formula & space group & method & result \\
\hline
mercury beryllium sulfide HgBeS₂ & Cm & DFT (r2SCAN) & elastic constant C11 132 GPa; elastic constant C12 35.3 GPa; elastic constant C13 53.8 GPa; elastic constant C22 113 GPa; elastic constant C23 58.2 GPa; elastic constant C33 137 GPa \\
MgP3O9 & Cc & r²SCAN and HSE06 & elastic constant C44 40.5 GPa; elastic constant C55 31.5 GPa; elastic constant C66 43.6 GPa; elastic constant C15 -14.3 GPa; elastic constant C25 -1.8 GPa; elastic constant C35 -11.8 GPa \\
CuAlGeS4 & I-4 & DFT (r2SCAN) & elastic constant C11 74.3 GPa; elastic constant C12 28.2 GPa; elastic constant C13 44.8 GPa; elastic constant C33 84.9 GPa; elastic constant C44 45.0 GPa; elastic constant C66 36.5 GPa \\
BaCaGa4O8 & Imm2 & DFT (r2SCAN) & elastic constant C11 147 GPa; elastic constant C12 52.1 GPa; elastic constant C13 55.2 GPa; elastic constant C22 182 GPa; elastic constant C23 65.8 GPa; elastic constant C33 156 GPa \\
LaBS₃ & Pna2₁ & DFT (r2SCAN) & elastic constant C44 37.2 GPa; elastic constant C55 31.7 GPa; elastic constant C66 25.4 GPa \\
magnesium zinc oxide MgZn₇O₈ & Cm & DFT (r2SCAN) & elastic constant C11 212 GPa; elastic constant C12 111 GPa; elastic constant C13 111 GPa; elastic constant C22 208 GPa; elastic constant C23 126 GPa; elastic constant C33 208 GPa \\
Na₅Tm₄Si₄O₁₆F & I4̄ & DFT (r2SCAN) & elastic constant C16 -9.4 GPa \\
sodium cobalt selenide Na₆CoSe₄ & P6₃mc & r²SCAN and HSE06 & elastic constant C11 50.2 GPa; elastic constant C12 25.3 GPa; elastic constant C13 18.2 GPa; elastic constant C33 42.3 GPa; elastic constant C44 12.7 GPa \\
nickel gallium sulfide Ni₂GaS₃ & Cc & r²SCAN+U and PBEsol+U & elastic constant C44 25.5 GPa; elastic constant C55 28.8 GPa; elastic constant C66 28.2 GPa; elastic constant C15 13.0 GPa; elastic constant C25 -12.7 GPa; elastic constant C35 -7.8 GPa \\
CaIn2TiO6 & R3 & DFT (r2SCAN) & elastic constant C15 12.0 GPa \\
MgCrP2O7 & C2 & r²SCAN+U and HSE06 & elastic constant C11 184 GPa; elastic constant C12 55.0 GPa; elastic constant C13 82.8 GPa; elastic constant C22 236 GPa; elastic constant C23 118 GPa; elastic constant C33 216 GPa \\
AgZnPS₄ & Pna2₁ & DFT (r2SCAN) & elastic constant C11 65.1 GPa; elastic constant C12 30.9 GPa; elastic constant C13 20.0 GPa; elastic constant C22 69.6 GPa; elastic constant C23 25.5 GPa; elastic constant C33 85.3 GPa \\
intermetallic Zr₃Pd₄Bi₄ & I4̄2m & DFT (r2SCAN) & elastic constant C11 142 GPa; elastic constant C12 80.7 GPa; elastic constant C13 78.4 GPa; elastic constant C33 141 GPa; elastic constant C44 42.6 GPa; elastic constant C66 49.0 GPa \\
Sr₂YNi₂AlO₇ & Ima2 & r²SCAN+U and HSE06 & elastic constant C44 54.8 GPa; elastic constant C55 35.1 GPa; elastic constant C66 39.4 GPa \\
hafnium palladium aluminum antimonide Hf₂Pd₂AlSb & I4̄2d & DFT (r2SCAN) & elastic constant C11 203 GPa; elastic constant C12 103 GPa; elastic constant C13 101 GPa; elastic constant C33 199 GPa; elastic constant C44 74.4 GPa; elastic constant C66 73.4 GPa \\
CuAlSeS & I2₁2₁2₁ & DFT (r2SCAN) & elastic constant C44 46.2 GPa; elastic constant C55 48.0 GPa; elastic constant C66 47.6 GPa \\
Zn₅Se₄S & P3m1 & DFT (r2SCAN) & elastic constant C11 110 GPa; elastic constant C12 50.5 GPa; elastic constant C13 38.3 GPa; elastic constant C33 131 GPa; elastic constant C44 25.3 GPa; elastic constant C14 -0.3 GPa \\
Sr2YAlS5 & Cmc21 & DFT (r2SCAN) & elastic constant C11 119 GPa; elastic constant C12 29.9 GPa; elastic constant C13 29.3 GPa; elastic constant C22 63.3 GPa; elastic constant C23 39.6 GPa; elastic constant C33 66.9 GPa \\
zinc-blende AlP & F-43m & DFT (r2SCAN) & elastic constant C11 137 GPa; elastic constant C12 67.3 GPa; elastic constant C44 67.0 GPa \\
alpha-quartz BeF2 & P3121 & DFT (r2SCAN) & elastic constant C11 49.6 GPa; elastic constant C12 9.9 GPa; elastic constant C13 8.1 GPa; elastic constant C33 66.7 GPa; elastic constant C44 34.4 GPa; elastic constant C14 -8.7 GPa \\
magnesium manganese oxide Mg₇Mn₅O₁₂ & P3m1 & r²SCAN+U and HSE06 & elastic constant C11 301 GPa; elastic constant C12 92.1 GPa; elastic constant C13 88.0 GPa; elastic constant C33 333 GPa; elastic constant C44 89.4 GPa; elastic constant C14 -14.8 GPa \\
Ge₇F₁₆ & Cc & r²SCAN+rVV10 and r²SCAN & elastic constant C11 38.7 GPa; elastic constant C12 11.4 GPa; elastic constant C13 21.2 GPa; elastic constant C22 43.0 GPa; elastic constant C23 12.8 GPa; elastic constant C33 47.3 GPa \\
YAgTeSe & P2₁ & r²SCAN+rVV10 and r²SCAN & elastic constant C44 40.2 GPa; elastic constant C55 28.4 GPa; elastic constant C66 28.9 GPa; elastic constant C15 -0.6 GPa; elastic constant C25 2.8 GPa; elastic constant C35 -3.5 GPa \\
LiSrB₃S₆ & Cc & DFT (r2SCAN) & elastic constant C46 4.0 GPa \\